{"compound": "monoclinic ScTaNb₂C₄", "space_group": "P2/m, #10", "method": "r2SCAN meta-GGA", "real part of the relative permittivity at 633 nm": 4.4, "imaginary part of the dielectric function at 633 nm": 7.9}
{"compound": "orthorhombic Zr₅Ga₂Sn₂", "space_group": "Cmce, #64", "method": "r2SCAN meta-GGA", "interband ε_2 at 3 eV": 13, "interband ε_2 at 5 eV": 10}